CaCuP (10-12) (space group P6<sub>3</sub>/mmc) | r²SCAN | ionization energy: 3.2 eV
In<sub>3</sub>AlN<sub>4</sub> (102) (space group I-42m) | r²SCAN | ionization energy: 5.4 eV
Na2MnTiS4 (space group P2/m), (111) surface | r²SCAN | ionization energy: 4.3 eV
Mg<sub>2</sub>Cr<sub>3</sub>TiS<sub>8</sub> (01-15) (space group R-3m) | r²SCAN | ionization energy: 5.1 eV
BaPb<sub>2</sub>As<sub>2</sub> (0001) (space group R-3m) | r2SCAN+rVV10 | ionization energy: 3.7 eV
wurtzite LiCl (10-10) | r²SCAN | ionization energy: 7.8 eV
K<sub>6</sub>Si<sub>2</sub>OS<sub>6</sub> (010) (space group P2<sub>1</sub>/c) | r²SCAN | ionization energy: 3.7 eV
cubic CoZrF<sub>6</sub> (100) (space group Fm-3m) | r²SCAN | ionization energy: 6.8 eV